The reaction C4H10N* → C4H9N + H* at a full inhibitor layer of butylamine (bound by BuNH2 → C4H10N* + ½ H2; 2.5 per nm²) on bare Ru(0001) (1.57 nm² cell) was studied in transition-state theory on optB88-vdW//r2SCAN+rVV10 (remark: r2SCAN+rVV10 missed its lab check on layers' densities and losses; faster ways of decomposing weren't searched; the loss may only thin the layer), where its log₁₀ of the net reaction rate per surface site (s⁻¹) at 150 °C, side reactions ignored equals 1.1, its log₁₀ of the net reaction rate per surface site (s⁻¹) at 250 °C, side reactions ignored equals 4.6, its log₁₀ of the net reaction rate per surface site (s⁻¹) at 350 °C, side reactions ignored equals 6.8 and its log₁₀ of the net reaction rate per surface site (s⁻¹) at 450 °C, side reactions ignored equals 8.3.
Dicarbonyl(cyclopentadienyl)cobalt adsorbed on TiN(111) with a full monolayer of O at the next-layer N lattice sites and 1/3 ML H bonded to O (slab cell with a surface area of 0.93 nm²) was studied in r2SCAN+rVV10 (remark: not checked against measurements), where its energy change on adsorption of the intact molecule (negative if bound) equals -0.98 eV.
The reaction Ru(EtCp)* + H2 → RuH* + EtCpH on amorphous Al2O3 surface with an OH density of 7.2 nm⁻² and chemisorbed O-Ru(EtCp)* formed when Ru(EtCp)(dmpd) reacts at O-H* and releases Hdmpd (slab cell with a surface area of 1.11 nm²) was studied in r2SCAN+rVV10 (remark: not checked against measurements; from a constrained structure, not a true saddle; one patch of a glass that a learned potential made; the reference surface relaxed to a lower form; the slab has a lower form), where its transition-state level, with the zero of energy at the separated reactants equals 0.60 eV.
The reaction Mo(NMe2)3* + H2 → MoH(NMe2)2* + HNMe2 on amorphous HfO2 with 6.7 OH per nm², carrying the product of O-H* + Mo(NMe2)4 → O-Mo(NMe2)3* + HNMe2 (1.19 nm² cell) was studied in optB88-vdW//r2SCAN+rVV10 (remark: not checked against measurements; one patch of a glass that a learned potential made; the precursor's own reaction is doubtful), where its ΔE‡ (from the adsorbed state) equals 0.80 eV, its transition-state level, with the zero of energy at the separated reactants equals 0.68 eV, its energy of the adsorbed products relative to the separated reactants equals -0.10 eV, its ΔE_r for non-interacting reactants going to non-interacting products equals 0.67 eV and its energy required to desorb the gaseous product equals 0.77 eV.
Bis(hexafluoroacetylacetonato)copper adsorbed on a full inhibitor layer of (dimethylamino)trimethylsilane (bound by SiMe3(NMe2) + H* → SiC3H9* + C2H7N; 2.8 per nm²), less one molecule per cell, on OH-terminated amorphous SiO2 (4.1 OH nm⁻²) (1.45 nm² supercell, gas pressure 10 Pa) was studied in transition-state theory on rev-vdW-DF2//r2SCAN+rVV10 (remark: not checked against measurements; one patch of a glass that a learned potential made; the slab has a lower form; with estimated vibrations), where its log10(equilibrium coverage) of the molecularly adsorbed species at 250 °C, as a fraction of sites and with reactions neglected equals -7.5.
Within transition-state theory on optB88-vdW//r2SCAN+rVV10, the reaction Hf(NMe2)4 → Hf(NMe2)3* + NMe2* (Hf(NMe2)4 = tetrakis(dimethylamido)hafnium) at a full inhibitor layer of CF3C2H4SH (bound by CF3C2H4SH → C3H4SF3* + ½ H2; 6.1 per nm²), less one molecule per cell, on W(110) (clean surface) (1.48 nm² supercell, gas pressure 10 Pa) (remark: not checked against measurements; a surface atom is drawn up, over an unknown barrier; from a constrained structure, not a true saddle; the final products' energy is unknown; the reference layer relaxed to a lower form; with estimated vibrations) is found to have a log₁₀ of the net reaction rate per surface site (s⁻¹) at 150 °C, side reactions ignored of -56.1, a log₁₀ of the net reaction rate per surface site (s⁻¹) at 250 °C, side reactions ignored of -46.8 and a log₁₀ of the net reaction rate per surface site (s⁻¹) at 350 °C, side reactions ignored of -40.4.
Within optB88-vdW//r2SCAN+rVV10, an inhibitor layer of CF3C2H4SH (bound by CF3C2H4SH → C3H4SF3* + ½ H2) on Cu(111) (clean surface) (slab cell with a surface area of 1.48 nm²) (remark: r2SCAN+rVV10 missed its lab check on layers' densities and losses) is found to have an areal density at saturation (limit: no sites left, or further molecules bound more than 0.9 eV less strongly than the first) of 6.1 molecules per nm².
Within transition-state theory on HSE06-D3(BJ)//r2SCAN+rVV10, the reaction C6H11O* + H* → C6H12O at a full inhibitor layer of 3-hexyne (bound by hexyne + H* → C6H11*; 2.7 per nm²) on amorphous WO3 with 4.1 OH per nm² (a model of tungsten's native oxide) (1.46 nm² cell) (remark: r2SCAN+rVV10 missed its lab check on layers' densities and losses; one patch of a glass that a learned potential made; the loss may only thin the layer) is found to have a log₁₀ of the net reaction rate per surface site (s⁻¹) at 150 °C, side reactions ignored of -9.1, a log₁₀ of the net reaction rate per surface site (s⁻¹) at 250 °C, side reactions ignored of -4.9, a log₁₀ of the net reaction rate per surface site (s⁻¹) at 350 °C, side reactions ignored of -2.1 and a log₁₀ of the net reaction rate per surface site (s⁻¹) at 450 °C, side reactions ignored of -0.1.
Within transition-state theory on rev-vdW-DF2//r2SCAN+rVV10, the reaction HfCpCl3 → Hf(C5H5)Cl2* + Cl* (HfCpCl3 = trichloro(cyclopentadienyl)hafnium) on bare TaN(100) (cubic, distorted) (1.54 nm² supercell, gas pressure 10 Pa) (remark: this method missed its lab check on sticking probabilities; a structure isn't fully relaxed; its electronic state is in doubt; the ideal slab's distortion is peculiar to this cell) is found to have a log10 of the surface reaction rate constant relative to the adsorbed state, k in s⁻¹, T = 250 °C of 4.1.
The reaction Mo(CO)6 → Mo(CO)5* + CO* at a full inhibitor layer of N,N-dimethylaniline (bound by PhNMe2 → C8H10N* + ½ H2; 2.0 per nm²) on bare Mo(110) (1.54 nm² cell, gas at 10 Pa) was studied in transition-state theory on optB88-vdW//r2SCAN+rVV10 (remark: not checked against measurements; from a constrained structure, not a true saddle; other bonds change too; with estimated vibrations), where its log10 of the rate constant of the reverse reaction in s⁻¹ at 250 °C equals -6.9.
Within optB88-vdW//r2SCAN+rVV10, the reaction Si-H* + MoCl5 → Si-MoCl4* + HCl on β-Si3N4(0001) functionalized with Si-H (6.0 nm⁻²) and NH (6.0 nm⁻²) (slab cell with a surface area of 1.50 nm²) (remark: r2SCAN+rVV10 missed its lab check on barriers; an approximate top, which may be no true saddle; includes a rearrangement of the surface; the adsorbed molecule has a nearly broken bond) is found to have a ΔE‡ (from the adsorbed state) of 1.04 eV.
MoCl5 adsorbed on a full inhibitor layer of aniline (bound by aniline + OH* → C6H6N* + H2O; 4.9 per nm²), less one molecule per cell, on wurtzite-phase ZnO(0001) hydroxylated to a coverage of 5.6 bridge-bonded OH per nm² (1.44 nm² supercell, gas pressure 10 Pa) was studied in transition-state theory on rev-vdW-DF2//r2SCAN+rVV10 (remark: not checked against measurements; the adsorbed precursor is ionized, so this holds only at about one per cell; the polar slab has an unscreened field; with estimated vibrations), where its log10(equilibrium coverage) of the molecularly adsorbed species at 400 °C, as a fraction of sites and with reactions neglected equals -7.4.
Within transition-state theory on optB88-vdW//r2SCAN+rVV10, the reaction Hf(NMe2)4 → Hf(NMe2)3* + NMe2* (Hf(NMe2)4 = tetrakis(dimethylamido)hafnium) at a full inhibitor layer of aniline (bound by aniline → C6H6N* + H*; 2.7 per nm²) on adsorbate-free (010) face of NiSi (Miller indices referred to the Pnma cell with b shortest) (1.13 nm² supercell, gas pressure 10 Pa) (remark: not checked against measurements; from a constrained structure, not a true saddle; the product can fall back, so it assumes a further step that takes 1 s; the slab has a lower form; with estimated vibrations) is found to have a log₁₀ of the net reaction rate per surface site (s⁻¹) at 150 °C, side reactions ignored of -36.1, a log₁₀ of the net reaction rate per surface site (s⁻¹) at 250 °C, side reactions ignored of -33.1 and a log₁₀ of the net reaction rate per surface site (s⁻¹) at 350 °C, side reactions ignored of -31.1.
Within HSE06-D3(BJ)//r2SCAN+rVV10, the reaction Ru(EtCp)2 → C14H17Ru* + H* (by C-H scission; Ru(EtCp)2 = bis(ethylcyclopentadienyl)ruthenium) at a full inhibitor layer of bis(dimethylamino)dimethylsilane (bound by SiMe2(NMe2)2 + H* → SiC4H12N* + C2H7N; 2.0 per nm²), less one molecule per cell, on amorphous MoO3 with 4.1 OH per nm² (a model of molybdenum's native oxide) (1.46 nm² cell) (remark: not checked against measurements; from a constrained structure, not a true saddle; one patch of a glass that a learned potential made; the adsorbed precursor is ionized, so this holds only at about one per cell) is found to have a ΔE‡ (from the adsorbed state) of 0.99 eV.